Calculated properties

Within a learned potential (on structures that it relaxed and DFT didn't), fersmite (calcium metaniobate) (ion: O, by: vacancy, directions: 1) is found to have an activation energy for oxygen migration by the vacancy mechanism along the most favourable path, from a machine-learned interatomic potential of 0.87 eV.
inverse spinel magnesium gallate in Imma (ion: O, by: vacancy, directions: 1) was studied in a learned potential (on structures that it relaxed and DFT didn't), where its activation energy for oxygen migration by the vacancy mechanism along the most favourable path, from a machine-learned interatomic potential equals 1.31 eV.
Within a learned potential (on structures that it relaxed and DFT didn't), DyAsO4 in I41/amd (ion: O, by: vacancy, directions: 1) (remark: here with no correction for the supercell's size) is found to have an activation energy for oxygen migration by the vacancy mechanism along the most favourable path, from a machine-learned interatomic potential of 1.71 eV.